First-principles data

SrSc3As3 (space group P3m1)
functional: r2SCAN
mass density: 4.28 g cm⁻³
signed distance to the hull of all other phases (positive above): 107 meV atom⁻¹
cohesive energy of the solid: 4.52 eV per atom
density of states at the Fermi level: 0.25 per eV per atom